Simulation summary

[r²SCAN] beta-hafnium molybdate (C2/c): Mo–O nearest-neighbor distance = 1.68 Å, Hf–O nearest-neighbor distance = 2.11 Å
[CCSD(T) embedded in RPA+] InP, Ru migration by the interstitial mechanism, zinc-blende, charge 0, unpaired electrons: 2 (remark: The region's orbitals weren't clearly set apart from the rest in both structures, so the two regions may not be alike; The program warned of embedding_open_shell_cut): 3D migration barrier = 0.61 eV
[r²SCAN+rVV10] monoclinic SbTeSe (C2/m), (20-1) surface, SbTeSe-terminated, with SbTeSe beneath: half the trace of the surface stress tensor (tensile positive) = -0.2 N/m
[r²SCAN] CaPdSi (P21/c), (100) surface, ending in CaSi over Pd: half the trace of the surface stress tensor (tensile positive) = 0.7 N/m
[r²SCAN] orthorhombic NbV2S (Cmcm), (100) surface, NbV2S-terminated, with NbV2S beneath: Nb surface-atom displacement along the outward normal, referenced to the slab center = -0.25 Å, S surface-atom displacement along the outward normal, referenced to the slab center = 0.31 Å, V surface-atom displacement along the outward normal, referenced to the slab center = -0.16 Å
[r²SCAN+U+rVV10] hexagonal Cs3Cr2Cl9 (P6_3/mmc), (10-10) surface, terminated by a half-occupied layer of Cs, with Cl beneath: Cs surface-atom displacement along the outward normal, referenced to the slab center = -0.08 Å
[r²SCAN] LiNb0.125Ta0.875O3 (R3c), configurationally random alloy: alloy formation energy relative to the end members = 0.6 meV atom⁻¹, regular-solution interaction parameter = 0.025 eV per shared site, D_calc = 7.10 g/cc, V/V_Vegard − 1 = 0.0 %
[HSE06] tetragonal Ag2ZnGeTe4 (I-4), (112) surface, terminated by a half-occupied layer of Te, with 2 Te and Ag2ZnGe beneath, from the bulk band edges: valence band maximum below the vacuum level = 5.6 eV
[r²SCAN] cubic MgCo2S4 (magnesium cobalt sulfide) (Fd-3m), (100) surface, terminated by a half-occupied layer of Mg, with 2 S beneath, from the bulk band edges: CBM depth below vacuum = 5.2 eV
[r²SCAN+rVV10] tetragonal Cu2GaAlTe4 (I-42m), (103) surface, terminated by a half-occupied layer of Cu, with Te and Ga beneath, from the bulk band edges: CBM depth below vacuum = 4.2 eV
[r²SCAN+rVV10] monoclinic Ba4Pt (P2/m), (10-1) surface, Ba-terminated, with Ba beneath: half the trace of the surface stress tensor (tensile positive) = 0.4 N/m
[r²SCAN with HSE06 band edges] monoclinic K2Ca6Si4O15 (P2/c), V_O, 4g position, fractional coordinates 0.29, 0.49, 0.99, growth environment where the defect forms most readily (remark: further charges may be stable): formation energy at the VBM for charge state +2 = -6.22 eV, formation energy at the VBM for charge state +1 = -1.99 eV, formation energy at the VBM for charge state 0 = 1.43 eV
[HSE06] Ca2ZnSi2O7 (P-421m), (110) surface, ending in SiO over 2 O, from the bulk band edges: CBM depth below vacuum = 1.5 eV
[r²SCAN] MgAl2O4 (Cmcm), (001) surface, ending in MgO over O, from the bulk band edges: CBM depth below vacuum = 0.5 eV
[r²SCAN] cubic scandium oxide, H_i-Al_Sc complex (remark: Al_Sc–H_i(-1) is lower with its parts further apart): ε(-1/+1) − Ev = 3.13 eV
[r²SCAN+rVV10] tetragonal BaAg2BiP (P4/nmm), (100) surface, BaAg2BiP-terminated, with BaAg2BiP beneath: half the trace of the surface stress tensor (tensile positive) = 1.3 N/m